DFT results

| compound | symmetry | method | result |
|---|---|---|---|
| Cu2BaGeSe4 | I222 | r2SCAN + spin-orbit coupling | valence spin splitting 0.00 meV; valence spin splitting coefficient α 0.12 eV Å; conduction spin splitting 0.00 meV; conduction spin splitting coefficient α 0.15 eV Å |
| C20H15ClN2O | P-1 | r2SCAN + spin-orbit coupling | valence spin splitting 0.00 meV; valence spin splitting coefficient α 0.00 eV Å; conduction spin splitting 0.00 meV; conduction spin splitting coefficient α 0.00 eV Å |
| C10H9NO2Se | P-1 | r2SCAN + spin-orbit coupling | valence spin splitting 0.00 meV; valence spin splitting coefficient α 0.00 eV Å; conduction spin splitting 0.00 meV; conduction spin splitting coefficient α 0.00 eV Å |
| KTlGeSeS2 | P-1 | r2SCAN + spin-orbit coupling | valence spin splitting 0.00 meV; valence spin splitting coefficient α 0.00 eV Å; conduction spin splitting 0.00 meV; conduction spin splitting coefficient α 0.00 eV Å |
| BiAu2K4As | Amm2 | r2SCAN + spin-orbit coupling | valence spin splitting 6 meV; valence spin splitting coefficient α 0.12 eV Å; conduction spin splitting 18 meV; conduction spin splitting coefficient α 0.61 eV Å |
| PdCs2BrCl5 | I4mm | r2SCAN + spin-orbit coupling | valence spin splitting 0.00 meV; conduction spin splitting 0.00 meV |
| BaNaB9O15 | R3c | r2SCAN + spin-orbit coupling | valence spin splitting 0.00 meV; conduction spin splitting 0.00 meV |
| Li4NiGeO6 | C2 | r2SCAN + spin-orbit coupling | valence spin splitting 28 meV; conduction spin splitting 0.00 meV |
| TlPO4·H2O | P-1 | r2SCAN + spin-orbit coupling | valence spin splitting 0.00 meV; valence spin splitting coefficient α 0.00 eV Å; conduction spin splitting 0.00 meV; conduction spin splitting coefficient α 0.00 eV Å |
| NbOI2Br | C2 | r2SCAN + spin-orbit coupling | valence spin splitting 63 meV; valence spin splitting coefficient α 0.47 eV Å; conduction spin splitting 29 meV |
| Tl3AsS3 | R3m | r2SCAN + spin-orbit coupling | valence spin splitting 0.00 meV; conduction spin splitting 6 meV; conduction spin splitting coefficient α 0.21 eV Å |
| CaSrRb2Br6 | P21/c | r2SCAN + spin-orbit coupling | valence spin splitting 0.00 meV; valence spin splitting coefficient α 0.00 eV Å; conduction spin splitting 0.00 meV; conduction spin splitting coefficient α 0.00 eV Å |
| CsKB2F8 | R-3m | r2SCAN + spin-orbit coupling | valence spin splitting 0.00 meV; valence spin splitting coefficient α 0.00 eV Å; conduction spin splitting 0.00 meV; conduction spin splitting coefficient α 0.00 eV Å |
| C18H14ClF3O2 | P21 | r2SCAN + spin-orbit coupling | valence spin splitting 0.00 meV; conduction spin splitting 0.00 meV |
| TiGe2F8 | C2/m | r2SCAN + spin-orbit coupling | valence spin splitting 0.00 meV; valence spin splitting coefficient α 0.00 eV Å; conduction spin splitting 0.00 meV; conduction spin splitting coefficient α 0.00 eV Å |
| ZnRb2O2 | Ibam | r2SCAN + spin-orbit coupling | valence spin splitting 0.00 meV; valence spin splitting coefficient α 0.00 eV Å; conduction spin splitting 0.00 meV; conduction spin splitting coefficient α 0.00 eV Å |
| CuBiO2 | P21/m | r2SCAN + spin-orbit coupling | valence spin splitting 0.00 meV; valence spin splitting coefficient α 0.00 eV Å; conduction spin splitting 0.00 meV; conduction spin splitting coefficient α 0.00 eV Å |
| TiY3K3Se8 | R-3m | r2SCAN + spin-orbit coupling | valence spin splitting 0.00 meV; valence spin splitting coefficient α 0.00 eV Å; conduction spin splitting 0.00 meV; conduction spin splitting coefficient α 0.00 eV Å |
| CuLiO2 | C2/m | r2SCAN + spin-orbit coupling | valence spin splitting 0.00 meV; valence spin splitting coefficient α 0.00 eV Å; conduction spin splitting 0.00 meV; conduction spin splitting coefficient α 0.00 eV Å |
| K3Ag2CeBr9 | P-3m1 | r2SCAN + spin-orbit coupling | valence spin splitting 0.00 meV; valence spin splitting coefficient α 0.00 eV Å; conduction spin splitting 0.00 meV; conduction spin splitting coefficient α 0.00 eV Å |
| VAg5S4Cl2 | Amm2 | r2SCAN + spin-orbit coupling | valence spin splitting 0.00 meV; valence spin splitting coefficient α 0.09 eV Å; conduction spin splitting 0.00 meV |
| BeAc2BaS5 | I4/mcm | r2SCAN + spin-orbit coupling | valence spin splitting 0.00 meV; valence spin splitting coefficient α 0.00 eV Å; conduction spin splitting 0.00 meV; conduction spin splitting coefficient α 0.00 eV Å |
| AcKTe2 | P63/mmc | r2SCAN + spin-orbit coupling | valence spin splitting 0.00 meV; valence spin splitting coefficient α 0.00 eV Å; conduction spin splitting 0.00 meV; conduction spin splitting coefficient α 0.00 eV Å |
| Tl2RbBrF2 | P21/m | r2SCAN + spin-orbit coupling | valence spin splitting 0.00 meV; valence spin splitting coefficient α 0.00 eV Å; conduction spin splitting 0.00 meV; conduction spin splitting coefficient α 0.00 eV Å |